Compound, Case, Method, "Nearest-neighbour Ge–F distance, charge state +1 [Å]", off-center displacement of Ge (charge state +1) [Å], "Nearest-neighbour Ge–F distance, charge state -1 [Å]", off-center displacement of Ge (charge state -1) [Å], "Nearest-neighbour Ge–F distance, charge state -2 [Å]", off-center displacement of Ge (charge state -2) [Å]
orthorhombic yttrium trifluoride, germanium atom occupying an yttrium lattice site, DD-RSH-CAM, 1.74, 0.50, 1.91, 0.34, 2.27, 0.38